Calculated properties

Crystal; System; Theory; Remark; Result
isolated neutral Sc–La atom pair; lowest-energy electronic solution found, classical scattering integral over the repulsive part of the pair potential, energy as E_CM; scalar-relativistic ωB97M-V; not checked against measurements; "elastic momentum-transfer cross section Q_m at 100 eV 4.69 Å²; elastic momentum-transfer cross section Q_m at 300 eV 2.86 Å²; elastic momentum-transfer cross section Q_m at 1000 eV 1.46 Å²; elastic momentum-transfer cross section Q_m at 3000 eV 0.753 Å²"
reaction CH3OH* + F* → CH3O* + HF* on the Mo(110) surface; -; harmonic transition-state theory on rev-vdW-DF2; this method missed its lab check on barriers; 300 °C reverse rate constant per site at unit coverages, log10(k/s⁻¹) 9.6
isolated neutral Os–Pb atom pair; lowest electronic state found, relative to the separated-atom limit; scalar-relativistic PBE0; "not checked against measurements; lacks spin-orbit coupling, which matters here"; "energy relative to the separated atoms at R = 2 Å 1.669 eV; energy relative to the separated atoms at R = 2.2 Å -1.644 eV; energy relative to the separated atoms at R = 2.4 Å -2.664 eV"
coherently strained Pd on V(100); -; RPBE; "the same calculation in r2SCAN+rVV10 missed its lab check on wetting; the slab's magnetism may be an artefact; this method wrongly makes the bulk metal magnetic"; "per-atom energy of deposited monolayer 1 relative to the unstrained bulk metal (negative if the film wets the substrate) -1.21 eV; per-atom energy of added monolayer 2 with the unstrained bulk metal as zero 0.02 eV; per-atom energy of added monolayer 3 with the unstrained bulk metal as zero 0.11 eV; Δγ = (E_ML/sub − E_sub − N E_bulk)/A -2.12 J/m2"
indium phosphide (InP); interstitial Mo atom; HSE06; "a lower state may be missing; this method missed its lab check on levels"; emission FWHM at 300 K for electron capture in charge state +2 0.28 eV
Pd⁺ + I⁻ ion-pair channel in gas-phase electron–PdI collisions; -; r2SCAN-D4//ωB97X-D3(BJ); not checked against measurements; thermochemical threshold at 0 K 7.74 eV
low-cristobalite SiO2(101) (single-silanol coverage: 4.9 nm⁻²); "band of the Hf-O stretch of OH bonded to Hf (the 3rd highest in wavenumber of 3 such; 2 modes per cell) at the reacting site before the step Hf-O-H* + HfCl4 → Hf-O-HfCl3* + HCl (earlier: HfCl4 binds at O-H and loses Cl as HCl, then H2O replaces the grafted group's Cl with OH, releasing HCl (three times)), slab model with a cell area of 1.6 nm²"; PBEsol; -; mean internuclear distance r of the bonds taking part in the stretch 2.024 Å
gas-phase dissociative electron attachment e⁻ + GeCl3(dmae) → GeCl3⁻ + dmae; dmae: 2-dimethylaminoethoxo; PBE0-D3(BJ)//ωB97X-D3(BJ); not checked against measurements; thermochemical threshold at 0 K -0.24 eV
isolated neutral O–Bi atom pair; lowest-energy electronic solution found, classical scattering integral over the repulsive part of the pair potential, energy as E_CM; scalar-relativistic LDA; not checked against measurements; "elastic momentum-transfer cross section Q_m at 100 eV 3.36 Å²; elastic momentum-transfer cross section Q_m at 300 eV 2.04 Å²; elastic momentum-transfer cross section Q_m at 1000 eV 1.04 Å²; elastic momentum-transfer cross section Q_m at 3000 eV 0.501 Å²"
a-InGaZnO (In:Ga:Zn = 10:1:1); "12 non-hydroxyl O atoms (those within 4 Å of the defect) at interstitial H (charge +1; as a hydroxyl; nearest metals In at 2.5 Å, In at 2.7 Å, Ga at 2.7 Å, In at 2.8 Å and In at 2.9 Å)"; r²SCAN; "not checked against measurements; a learned potential made the glass; includes a lasting rearrangement of the glass; without the cell's charged background, about 0.2 eV higher per unit of positive charge"; average initial-state O 1s BE shift vs. the same atoms in the defect-free cell 0.18 eV
hydrogenated amorphous silicon nitride (SiN:H) with 20% H (modelled as Si44N62H26); one H2 molecule, at one cell's bottleneck, in a ring of 8 Si and 8 N atoms, centred 1.86 Å from the nearest atom of the undisturbed glass, closest contact H to N 1.91 Å; r2SCAN+rVV10; "not checked against measurements; the glass is a bond-switching model"; "gas permeation barrier, taken as the maximum insertion energy along the easiest path through the glass with respect to the free gas 0.92 eV; migration barrier from the lowest-energy site to the highest saddle point on the most favorable path through the glass 0.90 eV; zero-point energy correction to the permeation barrier 0.16 eV"
amorphous InGaZnO4 surface bearing 6.9 OH groups per nm²; "reaction [C4H9S]* + Ru(tmm)(CO)3 → [C4H9S]Ru(tmm)(CO)2* + CO (Ru(tmm)(CO)3 = tricarbonyl(trimethylenemethane)ruthenium) at a full inhibitor layer of butanethiol (bound by BuSH + OH* → C4H9S* + H2O; 5.2 per nm²), less one molecule per cell,, 1.16 nm² periodic slab model"; rev-vdW-DF2//r2SCAN+rVV10; "not checked against measurements; one patch of a glass that a learned potential made; the slab has a lower form"; ΔE_r for forming the adsorbed products from the non-interacting reactants 1.63 eV
substitutional N at the O site in a-InGaZnO with In:Ga:Zn = 4:1:1; O site coordinated by one Ga (2.00 Å), one Zn (2.07 Å) and two In (2.27, 2.30 Å) in the pristine host; r²SCAN; "a learned potential made the glass; not checked against measurements, and a related check on crystals missed; a single hole may be bound too weakly; one site in one model; includes a lasting rearrangement of the glass"; effective U parameter (correlation energy) -0.30 eV
bare Cu(111) surface; "HfCl4 adsorbed on a full inhibitor layer of butyl(dimethylamino)dimethylsilane (bound by SiMe2(nBu)(NMe2) → SiC8H20N* + ½ H2; 1.3 per nm²), less one molecule per cell,, 1.48 nm² periodic slab model"; transition-state theory on rev-vdW-DF2//r2SCAN+rVV10; "not checked against measurements; with estimated vibrations"; "Arrhenius activation energy of molecular desorption at 250 °C 0.99 eV; decadic logarithm of the molecular desorption rate constant in s⁻¹ at 150 °C 5.0; decadic logarithm of the molecular desorption rate constant in s⁻¹ at 250 °C 7.3; decadic logarithm of the molecular desorption rate constant in s⁻¹ at 350 °C 8.8"
gas-phase reaction InBr3(SMe2) → InBr3 + Me2S; -; ωB97M-V//PBE0-D3(BJ); this method missed its lab check; "bond dissociation enthalpy (BDE) at 298 K 103.4 kJ/mol; Gibbs free energy of reaction at 298 K and 1 bar 57 kJ/mol; Gibbs free energy of reaction at 500 K and 1 bar 24 kJ/mol; Gibbs free energy of reaction at 700 K and 1 bar -9 kJ/mol"
SiCl3F(ads) → SiCl3(ads) + F(ads) on tetragonal MoSi2(110) (Mo/Si termination); -; rev-vdW-DF2; "this method missed its lab check; only an estimate, as no saddle converged"; "E_TS − E_IS, with the adsorbed reactant as initial state 0.98 eV; saddle-point energy with respect to the gaseous reactant -0.81 eV"